{"formula": "ThCr2Si2-type Co2SrSi2(100)", "case": "5.8 Å film", "xc": "mBEEF", "electron work function [eV]": 3.7}
{"formula": "Pb6S2Se3Te", "sg": "P-3m1", "case": "neutral Se vacancy (site 2 of 2), 36-atom cell, from the pure elements", "xc": "HSE06", "formation enthalpy [eV]": 2.5}
{"formula": "A15 Ti3Sb", "case": "Ga_Sb center, 25% Ga", "xc": "WC", "density of states N(E) averaged over approximately EF ± 0.4 eV [states/eV per atom]": 1.500}
{"formula": "scandium zinc indium oxide ScZn3InO6", "sg": "No. 160", "case": "Au_Zn center (site 3 of 3), 1 in 9", "xc": "HSE06", "remark": "doubtful: it includes the strain energy of another functional's geometry", "ΔE_sub [eV]": 4.8}